Simulation summary

According to vdW-DF-cx, niobium disulfide (P6₃/mmc) has a density of states within about 0.4 eV of the Fermi level of 0.593 states/eV per atom. According to r²SCAN, Co2VGeSi2 (P4/mmm) has a computed band gap of 0.00 eV. At the LAK level, AsCaPd (P-6m2) shows a formation energy of -0.94 eV per atom. At the HSE level, YPt2Al (P63/mmc) shows a computed band gap of 0.00 eV.